DFT results

Br substituting for Cl (Br_Cl) in Na₃CrCl₆ [P3̄1c] (1 in 24) was studied in r²SCAN, where its calculated largest gap near EF equals 2.728 eV and its calculated HOMO-LUMO energy gap ΔEHL equals 2.728 eV.
Mo₅Ir₄Ni [P4/mmm] was studied in GGA-PBEsol, where its bulk modulus K equals 320 GPa.
Within GGA-PBEsol, InGa₂BNP₃ [P1] is found to have a bulk modulus K of 108 GPa.
Within r²SCAN+rVV10, S substituting for I in a sheet of SrHI (1 in 8) (remark: doubtful) is found to have a conduction band minimum below the vacuum level of 5.88 eV.
AcTlSe₂ [R3̄m] was studied in GGA-PBEsol, where its bulk modulus K equals 38 GPa.
Within HSE06, the (100) surface plane of RaAgPoF [P4/nmm] (9.4 Å film) is found to have a calculated minimum direct band gap of 1.292 eV.
The (110) surface of MgAgSn [I4/mmm] (9.0 Å film) was studied in N12 (remark: doubtful: it includes the strain energy of another functional's geometry), where its γ_surf equals 0.67 J/m2.
Within HSE06, MgZn₂HgSSe₃ [Pm] (remark: doubtful: it includes the strain energy of another functional's geometry) is found to have a mixing enthalpy with respect to Pm Mg₃HgSSe₃ and Pm Zn₃HgSSe₃ of 1.671 meV/atom.